Simulation summary

[r2SCAN on HSE06 geometries] quartz (silica) in P3_221, trigonal, defect pair of a N-on-O substitution and a C-on-O substitution, charge 0, spin 1/2, about C1 symmetry, nucleus: Si with 3 O at 1.61 to 1.63 Å and 1 N at 1.76 Å, 2.94 Å from the atom with the most spin: net spin on the atom (in its Voronoi cell) = 0.015 electrons
[r2SCAN with spin–orbit coupling + Boltzmann transport with a constant relaxation time] orthorhombic PdSn3 intermetallic in Cmce, orthorhombic, r2SCAN-relaxed structure, b < c < a (remark: the same calculation in r2SCAN missed its lab check on Hall coefficients for a constant mean free path): ordinary weak-field Hall coefficient at 295 K (negative if electron-like) (field along a) = -6.94 ×10⁻¹⁰ m³/C, ordinary weak-field Hall coefficient at 295 K (negative if electron-like) (field along b) = 1.27 ×10⁻¹⁰ m³/C, ordinary weak-field Hall coefficient at 295 K (negative if electron-like) (field along c) = -1.36 ×10⁻¹⁰ m³/C, ordinary weak-field Hall coefficient at 295 K (negative if electron-like) (averaged over directions) = -2.34 ×10⁻¹⁰ m³/C
[r2SCAN+rVV10] atomic O adsorbed on bare Ge(100), with buckled dimers (p(2×2)), coverage 0.78 per nm² (remark: a bond of the surface opens): deformation energy of the surface = 0.89 eV, interaction energy of the deformed adsorbate and surface = -6.23 eV, nonlocal dispersion term of the adsorption energy = -0.06 eV, zero-point energy change on adsorption = 0.07 eV, highest harmonic wavenumber of the adsorbate = 767 cm-1
[ωB97M-V/SMD//B3LYP-D4] first transition state in the aqueous cleavage of the Si-Si bond of SiH2(SiH3)-SiH3 (a cluster model of silicon) by HF2⁻, 3 further explicit waters, etchant at 1 mol/L, associative path; at this point: Si-F forms and 2 H transfers: Si-Si Wiberg bond order (bond to the leaving group) = 0.99, intrinsic atomic orbital charge on the central Si = 0.40 e, intrinsic atomic orbital charge on the leaving Si = 0.36 e, Si-F Wiberg bond order (forming bond) = 0.17
[r2SCAN ΔSCF on r2SCAN+rVV10 geometries] hydroxylated monoclinic HfO2 (-111) facet with 2.3 terminal OH and 2.3 μ-OH groups per nm², surface Hf atom (bonded to 6 O, and to Cl of the adsorbate; 1.6 Å below the adsorbate-free surface's top heavy atom; one of 2 alike) beside the adsorbed product of the step O-H* + TiCl4 → O-TiCl3* + HCl, surface concentration Γ = 0.76 nm⁻² (remark: its lab check passed, but had no case like this; the product may have lower forms; less sure for a transition metal in a compound): core-level Hf 4f7/2 binding-energy shift (relative to the substrate's own line) = 0.23 eV, initial-state part of the Hf 4f7/2 shift (relative to the substrate's own line) = 0.16 eV, final-state (screening) part of the Hf 4f7/2 shift (relative to the substrate's own line) = 0.07 eV
[r2SCAN meta-GGA] a-InGaZnO4, Zn atom (bonded to 4 O; 3.62 Å from the defect) at an O vacancy (charge +2; the missing O was bonded to 2 Ga and 1 Zn; nearest metals Ga at 1.6 Å, Zn at 1.9 Å, Zn at 2.5 Å, Ga at 2.8 Å and Zn at 3.1 Å) (remark: such values missed their lab check; a learned potential made the glass; includes a lasting rearrangement of the glass): quadrupole coupling C_Q of ⁶⁷Zn = -16.3 MHz, field-gradient asymmetry η = 0.81
[r2SCAN meta-GGA] Ca-substituted polar orthorhombic Hf0.5Zr0.5O2 with Ca on 3.12% of cation sites and 1.56% of the O sites vacant to compensate it, film orientation (111), +1% biaxial strain, single quasi-random Zr16Hf15CaO63 supercell, lowest unconstrained path located for switching 32 formula units (remark: not checked against measurements): switching barrier = 37.5 meV per formula unit
[r2SCAN meta-GGA] wurtzite AlN with 8.33% Lu on the cation sublattice, (0001) layer biaxially strained by -2%, one Al44Lu4N48 quasirandom cell, no configurational averaging (remark: the same calculation in r2SCAN+rVV10 missed its lab check): electromechanical coupling kt² = 4.6 %
[LAK on r2SCAN geometries] a-Ga2O3, Ga atom (neighbours O at 1.93, 1.98, 2.02 and 2.03 Å; nearest metal Ga at 2.72 Å; 1.66 Å from the defect) with the most spin in its sphere at an O vacancy (charge +1; the missing O was bonded to 3 Ga; nearest metals Ga at 1.7 Å, Ga at 1.7 Å, Ga at 2.5 Å, Ga at 3.1 Å and Ga at 3.1 Å) (remark: not checked against measurements; a learned potential made the glass; the isotropic part lacks core polarization; this form is never the stable one in HSE06): isotropic ⁶⁹Ga hyperfine coupling = 2113 MHz, principal ⁶⁹Ga hyperfine value (smallest in size) = 2055 MHz, principal ⁶⁹Ga hyperfine value (middle in size) = 2057 MHz, principal ⁶⁹Ga hyperfine value (largest in size) = 2228 MHz
[r2SCAN meta-GGA] amorphous In-Ga-Zn-O (In:Ga:Zn = 2:1:1), O atom (bonded to 2 In, 1 Ga and 1 Zn; 2.71 Å from the defect) at an O vacancy holding one H (charge +1; as H on metal; the missing O was bonded to 1 In, 1 Ga and 1 Zn; nearest metals Ga at 1.7 Å, Zn at 2.1 Å, In at 2.1 Å, In at 3.6 Å and In at 3.8 Å) (remark: not checked against measurements; a learned potential made the glass; without the cell's charged background, about 0.2 eV higher per unit of positive charge; with the core hole its sign may differ): initial-state O 1s binding-energy shift (relative to its element's mean in the defect-free film) = 0.16 eV, initial-state O 1s binding-energy shift (relative to the same atom without the defect) = -0.04 eV
[rev-vdW-DF2] Al(CH3)2Cl(ads) on Rh(111) (remark: some starts fell apart, so it may be short-lived): zero-point energy change on adsorption = 0.01 eV, net Bader charge on the adsorbate = 0.69 e, work function change on adsorption (one adsorbate per 1.01 nm²) = -0.21 eV, highest harmonic wavenumber of the adsorbate = 3012 cm-1
[PBE0-D3(BJ)//ωB97X-D3(BJ)] dissociative electron capture by gaseous BF(OH2) to give B(OH2) + F⁻ (remark: not checked against measurements; the neutral has a lower form): thermochemical threshold energy at 0 K = 4.16 eV
[ωB97M-V//r2SCAN+rVV10] otherwise H-covered 4H-SiC(0001), reaction SiCl3CH3(g) → SiCl2CH3* + Cl* (dissociative adsorption) at two neighbouring top atoms (bare Si and bare Si), 0.98 nm² cell (remark: r2SCAN+rVV10 missed its lab check on barriers; a spin crossing wasn't calculated; its electronic state is in doubt): transition-state energy (relative to the separated reactants) = -0.64 eV
[harmonic transition-state theory on r2SCAN+rVV10//rev-vdW-DF2] reaction Ti(Cp)* + H* → Ti* + CpH* on N/Ti-terminated TiN(100) (remark: the same calculation in rev-vdW-DF2 missed its lab check on barriers; a lower minimum lies just before the saddle): log10 of the forward rate constant in s⁻¹ (200 °C, per site at unit coverages) = -15.2, log10 of the forward rate constant in s⁻¹ (300 °C, per site at unit coverages) = -10.2, log10 of the forward rate constant in s⁻¹ (400 °C, per site at unit coverages) = -6.6
[ωB97M-V//ωB97X-D3(BJ)] the gas-phase dissociative electron attachment e⁻ + SiH3(CF3) → SiH2(CF3) + H⁻ (remark: not checked against measurements): thermochemical threshold energy at 0 K = 3.21 eV
[rev-vdW-DF2] Si on S's site in free-standing monolayer 2H-WS2 (remark: such values missed their lab check): transition level above valence band (-1/-2) = 2.26 eV, transition level below conduction band (-1/-2) = -0.40 eV, transition level relative to the vacuum level (-1/-2) = -3.66 eV
[r2SCAN ΔSCF on r2SCAN+rVV10 geometries] bare C54-TiSi2(001), surface Si atom (bonded to 4 Ti and 3 Si, and to Zn of the adsorbate; level with the adsorbate-free surface's top heavy atom; one of 2 alike) beside intact adsorbed ZnEt2, coverage 0.64 per nm² (remark: its lab check passed, but had no case like this; the thin slab distorts; the surface is metastable, as it has a lower form): core-level Si 2p3/2 binding energy (from the Fermi level, calibrated to one measured line) = 98.96 eV, core-level Si 2p3/2 binding-energy shift (relative to the substrate's own line) = -0.01 eV, initial-state part of the Si 2p3/2 shift (relative to the substrate's own line) = 0.10 eV, final-state (screening) part of the Si 2p3/2 shift (relative to the substrate's own line) = -0.11 eV
[r2SCAN meta-GGA] amorphous In-Ga-Zn oxide (In:Ga:Zn = 2:1:2), O atom (bonded to 2 In, 1 Ga and 1 Zn; 3.57 Å from the defect) at interstitial H (charge +1; as a hydroxyl; nearest metals Zn at 2.4 Å, In at 2.5 Å, Ga at 2.5 Å, Ga at 2.5 Å and Zn at 2.6 Å) (remark: such values missed their lab check; a learned potential made the glass; the sign means little, as η is near 1): quadrupole coupling C_Q of ¹⁷O = -2.26 MHz, field-gradient asymmetry η = 0.92
[r2SCAN+rVV10 with HSE06 band edges] rhombohedral antimony telluride, Ti interstitial, best-case growth conditions for incorporation, μ_Ti = -2.06 eV with the elemental standard state as zero (remark: an unsure finite-size correction; a lower state may be missing; not checked against measurements): formation energy with Fermi level at valence band top (charge +4) = 1.62 eV, formation energy with Fermi level at valence band top (charge +3) = 1.45 eV, formation energy with Fermi level at valence band top (charge +2) = 1.55 eV, formation energy with Fermi level at valence band top (charge +1) = 1.97 eV, formation energy with Fermi level in mid gap = 1.98 eV
[PBE0-D3(BJ)//ωB97X-D3(BJ)] electron-impact cracking of CoF(NH2) gas to CoF⁺ + NH2 + 2e⁻ (remark: not checked against measurements): thermochemical threshold energy at 0 K = 12.16 eV
[rev-vdW-DF2] the reaction MoO2F* → MoO2* + F* on Mo(110) precovered with 7.1 C per nm², 1.12 nm² cell (remark: this method missed its lab check on clean surfaces' barriers; the surface itself rearranges; the layer rearranges into a higher form than its reference, and a lower one may exist; the layer has a lower arrangement that the search missed; the barrier may be too high, as the path starts above the reactants' lowest state; the search may have missed a lower arrangement of the layer; may include a further rebuilding of the surface; DFT didn't follow the whole path): reverse activation barrier from the separately adsorbed products = 1.47 eV
[HSE06 hybrid DFT] rhombohedral LaAlO3 in R-3c, vacancy of La, in its lowest form at each charge (remark: rough, as the host's stress is far from linear; not checked against measurements): pressure coefficient of the transition level's height above the valence band (-1/-2) = -1 meV/GPa, pressure coefficient of the transition level's depth below the conduction band (-1/-2) = -9 meV/GPa
[transition-state theory with Eckart tunneling on r2SCAN-D4//ωB97X-D3(BJ)] gas-phase abstraction Cu(iPr-amd) + H → Cu(CH3CH(CH2)NC(CH3)NCH(CH3)CH3) + H2, iPr-amd: N,N'-diisopropylacetamidinate (remark: not checked against measurements; the pair may be trapped as a complex): log10 of the rate constant in cm³ molecule⁻¹ s⁻¹ (100 °C, high-pressure limit) = -8.7, log10 of the rate constant in cm³ molecule⁻¹ s⁻¹ (200 °C, high-pressure limit) = -8.6, log10 of the rate constant in cm³ molecule⁻¹ s⁻¹ (300 °C, high-pressure limit) = -8.6, log10 of the rate constant in cm³ molecule⁻¹ s⁻¹ (400 °C, high-pressure limit) = -8.6
[DD-PBE0 on HSE06 geometries] bixbyite indium oxide in Ia-3, cubic, defect pair of the F interstitial and a N-on-O substitution, charge -1, spin 1/2, about C1 symmetry, nucleus: F with 4 In at 2.22 to 2.41 Å and 4 O at 2.44 to 2.53 Å, part of the defect, 4.14 Å from the atom with the most spin (remark: a lower, rearranged state exists): isotropic ¹⁹F hyperfine coupling a = -4.40 MHz, axial ¹⁹F hyperfine coupling b (A∥ = a + 2b) = 0.63 MHz, net spin on the atom (in its Voronoi cell) = -0.001 electrons
[HSE06 on r2SCAN+rVV10 geometries] Al-substituted polar orthorhombic ZrO2 with Al on 6.25% of cation sites and 1.56% of the O sites vacant to compensate it, film constrained in plane to the (001) net of the polar phase, biaxially strained by +3%, own lowest-energy orientation, alloy modeled by one Zr30Al2O63 SQS (remark: not checked against measurements): calculated band gap (counting any defect levels) = 5.1 eV
[PBE0-D3(BJ)//ωB97X-D3(BJ)] gas-phase electron-impact dissociative ionization Co(OAc) + e⁻ → OAc⁺ (rearranged) + Co + 2e⁻ (remark: not checked against measurements): thermochemical threshold energy at 0 K = 11.49 eV
[r2SCAN+rVV10] bare Ru(0001), surface Ru atom (bonded to 9 Ru, and to C of the adsorbate; level with the adsorbate-free surface's top heavy atom; one of 3 alike) beside reacted Hf(MeCp)2Me(OMe) (split into C13H17HfO (on Ru) and CH3 (on Ru)), coverage 0.63 per nm² (remark: other products may be lower): shortest bond length Ru-Ru = 2.60 Å, longest bond length Ru-Ru = 2.73 Å, bond length Ru-C (to the adsorbate) = 2.28 Å
[r2SCAN meta-GGA] amorphous gallium zinc oxide with an atomic Ga:Zn ratio of 1:1, Ga atom (bonded to 4 O; 3.62 Å from the defect) at interstitial H (charge -1; as a hydroxyl; nearest metals Zn at 2.5 Å, Ga at 2.6 Å, Zn at 2.6 Å, Zn at 2.6 Å and Zn at 2.6 Å) (remark: not checked against measurements; a learned potential made the glass; it may ionize in a larger cell; metals trap two of the electrons, and in HSE06 such forms are almost never as stable as charge +1; includes a lasting rearrangement of the glass; without the cell's charged background, about 0.2 eV higher per unit of positive charge; with the core hole its sign may differ): initial-state Ga 1s binding-energy shift (relative to its element's mean in the defect-free film) = 0.11 eV, initial-state Ga 1s binding-energy shift (relative to the same atom without the defect) = 0.01 eV
[rev-vdW-DF2 on r2SCAN+rVV10 geometries] single Mo atom on Se-deficient freestanding monolayer 1H-WSe2, two neighbouring Se atoms removed from the top surface (remark: not checked against measurements; the top is a crossing of two electronic states; from below, a trap on the path costs more to leave; assumes that the spin changes freely): barrier to pass through the sheet from where it lands (from above) = 3.68 eV
[DFT (PBEsol)] monolayer In2S3 in the α-In2Se3 structure, at -2% biaxial strain, in a form with sixfold metals and the middle anion moved towards a lower metal, on the polar form's lattice (remark: not checked against measurements): energy relative to the polar form = -84.27 meV per 5-atom cell
[B2GP-PLYP-D3(BJ)//ωB97X-D3(BJ)] the gas-phase dissociative electron attachment e⁻ + SeH(NH2) → SeH⁻ + NH2 (remark: not checked against measurements): thermochemical threshold energy at 0 K = 0.21 eV
[HSE06 on r2SCAN+rVV10 geometries] P21/c monoclinic phase of ZrO2 with La dopants at 12.5% of cation sites and charge-neutralizing O vacancies at 3.12% of sites, fully relaxed, single Zr28La4O62 SQS (remark: not checked against measurements; the polar phase is strongly distorted): energy relative to the polar Pca21 phase = -20.0 meV per formula unit